Formula; System; Theory; Unit-cell parameter a [Å]; c-axis length [Å]; ⟨d⟩ from the doped site to its 6 NNs [Å]; Relative change in volume per atom [%]
MAX-phase Ti2CGe; Si_C, 12.5% Si; r2SCAN meta-GGA; 3.134; 12.96; 2.316; 3.381